First-principles data

cubic Sc2O3 (Ia-3), Ag on Sc's site, on the 8a site with 6 O neighbours at a mean 2.12 Å / G0W0@r2SCAN + r2SCAN relaxation energies (remark: less sure for a partly filled d or f shell; the host's gap may be too narrow; not converged with the cell's size; not checked against measurements) / trap level E_t − E_v (1-/2-) 2.81 eV
wurtzite GaN, Ca–P complex (Ca(Ga)–P(N)), μ_tot(q = +1) = 0 μB, μ_tot(q = 0) = 1 μB, q = 0 in a metastable atomic configuration / r2SCAN (remark: this method missed its lab check) / trap level E_t − E_v (1+/0) 0.49 eV / trap depth E_c − E_t (1+/0) 1.87 eV